DFT results

beta-Ga$_2$O$_3$, substitutional Ge on the Ga site paired with substitutional Zn on the Ga site, defect charge +1, S = 1/2, Ga positions (4 × O, d$_{avg}$ = 1.84 Å) and (4 × O, d$_{avg}$ = 1.84 Å), ~C1 point symmetry
functional: DD-PBE0 on HSE06 geometries
net spin on all the Ga atoms: -0.02 electrons
net spin on all the Ge atoms: 0.00 electrons
net spin on all the O atoms: 1.02 electrons
net spin on all the Zn atoms: 0.00 electrons